Computed values

- ferroelectric orthorhombic HfO2, oxygen monovacancy, charge +1, spin 1/2, on the O site with 3 Hf at a mean 2.10 Å, about C1 symmetry, nucleus: Hf with 6 O at 2.03 to 2.18 Å, 3.9 Å from the atom with the most spin: DD-PBE0 on HSE06 geometries (remark: hardly checked against measurements for such a metal; the electron may be partly the host's own; the orbital term is left out, and may be large; the isotropic part lacks core polarization) ¹⁷⁷Hf isotropic hyperfine parameter a_iso 97.4 MHz, axial part (A∥ − A_iso)/2 of the ¹⁷⁷Hf hyperfine tensor 7.94 MHz